Simulation summary

Co$_2$Cu$_3$Au$_3$ (P2/m) by EAM (force field) → bulk modulus 137 GPa